PBEsol with the coupling to phonons predicts that LaPd5 in Cmmm has a Sommerfeld coefficient of 9.01 mJ/(mol K²).
anisotropic Eliashberg theory in PBEsol gives NaAu4Hg in F-43m, #216 a critical temperature within the anisotropic Migdal–Eliashberg formalism of 0.2 K.
DFT-r2SCAN predicts that CuMgF5 in C2/c, #15 has a magnetic moment of 0.00 Bohr magnetons per atom.
r2SCAN+rVV10, for the best-conducting or the mean polarisation predicts that ThSbN in I4/mmm, #139 has a lowest plasmon energy for the most conductive or the average polarisation of 10.97 eV.
r2SCAN+D4 gives UO3 in Pm-3m an E_f of -3.23 eV atom⁻¹. In experiments on it, the formation enthalpy is -290 kcal/mol (δ, 298 K, solution calorimetry).
r2SCAN+rVV10 predicts that La4CuTe8 in Pm, #6 has a spin polarization P of the electric current (P < 0 for minority spin) of 0.0 %, a Fermi velocity (RMS average) of 14.06 10⁵ m/s, a lowest plasma frequency ωp along any direction of 0.11 eV, a resistivity scaling figure of merit ρ0 × λ of 66.0 10⁻¹⁶ Ω m², a ρ0λ along the optimal transport axis of 22.0 10⁻¹⁶ Ω m² and a largest principal value of ωp of 5.60 eV.
DFT-HSE06 predicts that trifluorosilanol (Si(OH)F3) in Pc, #7 has a theoretical Eg^dir of 9.63 eV.
DFT-PBEsol predicts that Li2MgZn in F-43m, #216 has an E_f of -0.11 eV atom⁻¹.
DFT-r2SCAN predicts that HfRuP in P-62m, #189 has a solar absorptivity of a planar surface of 48 %, a −ε1/ε2 at 450 nm of 0.00, a power reflection coefficient at 450 nm of 50 % and a polarization contrast in reflectance at 450 nm of 11 points.
rev-vdW-DF2 gives lithium zinc nitride (LiZnN) in P4/nmm, #129 a magnetic moment of 0.00 Bohr magnetons per atom.
r2SCAN+rVV10 predicts that RbTlCl in Pmma has an E_f of -1.42 eV atom⁻¹.
r2SCAN+rVV10 gives BaIn2Se4 in Pnma, #62 a D_calc of 6.06 g/cc, a decomposition energy (negative if stable) of 41 meV atom⁻¹ and a cohesion energy of 3.83 eV atom⁻¹.